Within DFT (PBEsol), a (11-20)-oriented Li4SrCTe surface (R3m) (10.6 Å film) (remark: doubtful: the cells may differ in a second way, such as a distortion that only some of them made, so their differences needn't come from the stated change) is found to have an EA of 2.59 eV. GeSnO4 (C2) was studied in DFT (PBEsol), where its V/N equals 18.6 A^3/atom. Within DFT (PBEsol), Zr2PbBaO6 (P4/mmm) is found to have a formation energy from the elements of -2.97 eV per atom. a (100)-oriented NbHfO4 surface (Pmmn) (3.6 Å film) was studied in r2SCAN+SOC (remark: doubtful: it includes the strain energy of another functional's geometry), where its surface energy per unit area equals 0.98 J m-2.